Calculated properties

1. Rb2AgSrI5 (space group Cmc2_1): r²SCAN+rVV10 average Rb Bader charge 0.83 e, average Ag Bader charge 0.29 e, average Sr Bader charge 1.54 e, average I Bader charge -0.70 e
2. Na2SrHgSb2 (space group Pmc2_1): r²SCAN+rVV10 average Na Bader charge 0.81 e, average Sr Bader charge 1.40 e, average Hg Bader charge -0.39 e, average Sb Bader charge -1.31 e
3. TiTeSe (space group C2/m): r²SCAN+rVV10 average Ti Bader charge 1.59 e, average Te Bader charge -0.68 e, average Se Bader charge -0.91 e
4. Mo2Fe3B2 (space group Cmmm): r²SCAN average Mo Bader charge 0.69 e, average Fe Bader charge 0.03 e, average B Bader charge -0.74 e
5. K2AgPbBr5 (space group Cmc2_1): r²SCAN+rVV10 average K Bader charge 0.85 e, average Ag Bader charge 0.45 e, average Pb Bader charge 1.19 e, average Br Bader charge -0.67 e
6. BaMg2O3 (space group Immm): r²SCAN average Ba Bader charge 1.50 e, average Mg Bader charge 1.73 e, average O Bader charge -1.65 e
7. Ba2RhAg2 (space group C2/m): r²SCAN average Ba Bader charge 1.13 e, average Rh Bader charge -0.96 e, average Ag Bader charge -0.66 e
8. MgNiAl9 (space group P6_3/mmc): r²SCAN average Mg Bader charge 1.36 e, average Ni Bader charge -4.39 e, average Al Bader charge 0.34 e
9. XeF3 (space group P21/c): r²SCAN+rVV10 average Xe Bader charge 1.79 e, average F Bader charge -0.60 e
10. Ag2Zn3Al4 (space group P3m1): r²SCAN average Ag Bader charge -0.33 e, average Zn Bader charge -0.21 e, average Al Bader charge 0.32 e
11. CaSn3Te4 (space group Cmmm): r²SCAN+rVV10 average Ca Bader charge 1.45 e, average Sn Bader charge 0.73 e, average Te Bader charge -0.91 e
12. Cu12Zn3Si (space group P4/mmm): r²SCAN average Cu Bader charge -0.06 e, average Zn Bader charge 0.23 e, average Si Bader charge 0.04 e
13. La2MnInS5 (space group Cmc21): r²SCAN average La Bader charge 1.91 e, average Mn Bader charge 1.16 e, average In Bader charge 1.07 e, average S Bader charge -1.21 e
14. LaNiIr (space group Imma): r²SCAN average La Bader charge 1.33 e, average Ni Bader charge -0.26 e, average Ir Bader charge -1.07 e
15. FeSn2F11 (space group Ibam): r²SCAN+U average Fe Bader charge 2.22 e, average Sn Bader charge 2.91 e, average F Bader charge -0.73 e
16. V8Cr (space group I4/mmm): r²SCAN average V Bader charge 0.08 e, average Cr Bader charge -0.64 e